cubic GaP, chromium on the gallium site (CrGa), charge 0, spin 3/2, about C3v symmetry, nucleus: P with 4 Ga at 2.35 to 2.36 Å, 5.9 Å from the atom with the most spin, mean of 3 alike by HSE06 (remark: the isotropic part lacks core polarization) => weakest principal phosphorus-31 hyperfine coupling 5.89 MHz, median-magnitude eigenvalue of A(³¹P) 6.09 MHz, largest-magnitude principal value of the ³¹P hyperfine tensor 7.12 MHz
zinc-blende InP (space group F-43m), vacancy of In next to interstitial H, charge -1, spin 1/2, about Cs symmetry, nucleus: P with 3 In at 2.56 Å, with the most spin by HSE06 (remark: the isotropic part lacks core polarization) => weakest principal phosphorus-31 hyperfine coupling 22.4 MHz, median-magnitude eigenvalue of A(³¹P) 23.1 MHz, largest-magnitude principal value of the ³¹P hyperfine tensor 738 MHz